First-principles data

Crystal & Space group & System & Functional & Remark & Formation energy [eV] \\
\hline
La2 Ni1 O6 Zn1 & C2/m & neutral vacant Zn site ($\mathrm{Va_{Zn}}$), 40-atom supercell, referenced to the pure elements & r²SCAN+rVV10 & - & 5.61 \\
ordered Hf$_{0.5}$Zr$_{0.5}$NbS$_4$ & C2/m & neutral Nb antisite on the S site ($\mathrm{Nb_{S}}$) (site 4 of 4), 24-atom supercell, referenced to the pure elements & HSE06+D3(BJ) & doubtful: it includes the strain energy of another functional's geometry & 2.90 \\
ordered CdSe$_{0.125}$Te$_{0.875}$ & R3m & neutral vacant Te site ($\mathrm{Va_{Te}}$) (site 7 of 7), 48-atom supercell, referenced to the pure elements & HSE06 hybrid DFT & - & 2.96 \\
Ba1 Mo1 O3 & P6$_3$/mmc & neutral Mo self-interstitial ($\mathrm{Mo_{i}}$), 40-atom supercell, referenced to the pure elements & HSE06 hybrid DFT & doubtful: it includes the strain energy of another functional's geometry & 5.43 \\
Cs2PdH2 & Pnnm & neutral H vacancy, 30-atom cell, from the pure elements & PET-OMat-S+D3(BJ) (machine-learned potential) & - & 1.40 \\
Hf3 Se8 Ta1 & P$\bar{3}$m1 & neutral Ta antisite on the Hf site ($\mathrm{Ta_{Hf}}$) (site 1 of 2), 36-atom supercell, referenced to the pure elements & rVV10 & - & 1.90 \\
Ag2 Au10 Ca1 & P$\bar{1}$ & neutral vacant Ag site ($\mathrm{Va_{Ag}}$), 26-atom supercell, referenced to the pure elements & HSE06 hybrid DFT & doubtful: it includes the strain energy of another functional's geometry & 0.75 \\
ordered Sc$_3$Ga$_{0.25}$Al$_{0.75}$ & P4/mmm & neutral vacant Sc site ($\mathrm{Va_{Sc}}$) (site 3 of 5), 32-atom supercell, referenced to the pure elements & optPBE-vdW & doubtful: it includes the strain energy of another functional's geometry & 1.47 \\
Bi1 In1 & I4/m & neutral vacant Bi site ($\mathrm{Va_{Bi}}$), 24-atom supercell, In-rich conditions & DFT (PBEsol) & - & 0.69 \\
TiMo2NbC4 & P-1 & neutral C vacancy (next to 3 Mo, 2 Nb and 1 Ti), 32-atom cell, from the pure elements & PET-OMat-S (machine-learned potential) & - & -0.49 \\
ordered Mg$_{0.125}$Zn$_{0.875}$Se$_{0.125}$Te$_{0.875}$ & Cm & neutral Te self-interstitial ($\mathrm{Te_{i}}$), 32-atom supercell, referenced to the pure elements & HSE06 hybrid DFT & doubtful: it includes the strain energy of another functional's geometry & 2.67 \\
Cs3 Cu1 Rb2 Sb2 & R$\bar{3}$m & neutral vacant Cs site ($\mathrm{Va_{Cs}}$) (next to 4 Cs, 3 Cu, 4 Rb and 3 Sb), 32-atom supercell, referenced to the pure elements & r²SCAN+rVV10 & doubtful: it includes the strain energy of another functional's geometry & 1.39 \\
Au4 In2 Sb1 & P2$_1$/m & neutral In antisite on the Au site ($\mathrm{In_{Au}}$) (10-fold site), 28-atom supercell, referenced to the pure elements & DFT-LDA & doubtful: it includes the strain energy of another functional's geometry & -0.29 \\
ordered Pb$_2$SnS$_{1.5}$Se$_{1.5}$ & Pmm2 & neutral vacant Se site ($\mathrm{Va_{Se}}$) (site 2 of 3), 24-atom supercell, referenced to the pure elements & MS1 & - & 2.04 \\
ScHf3Te8 & C2/m & neutral N interstitial, 24-atom cell, from the pure elements & rVV10 & - & 0.31 \\
Ba1 Mn1 O8 S2 & R$\bar{3}$ & neutral Mn antisite on the S site ($\mathrm{Mn_{S}}$), 36-atom supercell, referenced to the pure elements & r²SCAN+rVV10 & doubtful: it includes the strain energy of another functional's geometry & 1.07 \\
Au7Al3 & P63mc & neutral Al-on-Au antisite (12-fold site), 40-atom cell, Al-rich & r2SCAN meta-GGA & doubtful & -0.18 \\
Cu6 Ta1 Te8 V1 & P$\bar{4}$m2 & neutral Te antisite on the Cu site ($\mathrm{Te_{Cu}}$) (site 1 of 3), 32-atom supercell, referenced to the pure elements & PET-OMat-S (machine-learned potential) & - & 2.39 \\
YGe2TaO8 & I-4m2 & neutral O vacancy (site 1 of 2), 36-atom cell, from the pure elements & r2SCAN meta-GGA & - & 3.79 \\
Br1 Cd1 Cl2 Cs1 & P4/mmm & neutral vacant Cs site ($\mathrm{Va_{Cs}}$), 40-atom supercell, referenced to the pure elements & HSE06 hybrid DFT & doubtful: it includes the strain energy of another functional's geometry & 5.90 \\
NbRhNi4 & F-43m & neutral Ni vacancy, 24-atom cell, from the pure elements & r2SCAN meta-GGA & - & 1.51 \\
As1 Ge5 La8 & I$\bar{4}$ & neutral vacant La site ($\mathrm{Va_{La}}$) (site 2 of 2), 28-atom supercell, referenced to the pure elements & PET-MAD-S 1.6 (machine-learned potential) & - & 3.03 \\
Ga1 La5 Pd2 & Fmmm & neutral vacant La site ($\mathrm{Va_{La}}$) (14-fold site), 32-atom supercell, referenced to the pure elements & HSE06 hybrid DFT & doubtful: it includes the strain energy of another functional's geometry & 0.85 \\
Rh4 Sb1 Sn3 Sr2 & P$\bar{4}$m2 & neutral Sb antisite on the Rh site ($\mathrm{Sb_{Rh}}$) (site 2 of 3), 30-atom supercell, referenced to the pure elements & r2SCAN meta-GGA & - & 1.32 \\